Computed values

CuPS (P61) / r2SCAN+rVV10 / net magnetic moment μ: 0.00 μ_B/atom